At the PBEsol+D3(BJ) level, AlGaZnS3O (P1, #1) (remark: doubtful: it includes the strain energy of another functional's geometry) shows an energy of formation of -1.19 eV per atom.

At the PBEsol level, Al3PAs2 (I4/mmm, #139) shows an energy of formation of -0.27 eV per atom.

According to PBEsol, SnHfO4 (C2/c, #15) has an energy of formation of -2.59 eV per atom.

At the LDA level, SnGeO4 (Cmmm, #65) shows an energy of formation of -2.03 eV per atom.

According to PET-OMat-S (machine-learned potential), Al3LiTi2 (Cmmm, #65) has an energy of formation of -0.30 eV per atom.

At the PBEsol level, Ge6MoWCo4 (I4/mmm, #139) shows an energy of formation of 0.02 eV per atom.

At the LDA level, AgCoSe2 (I-42d) shows an energy of formation of -0.04 eV per atom.

At the HSE06 level, ZnNiRhCa2 (Imm2, #44) shows an energy of formation of -0.38 eV per atom.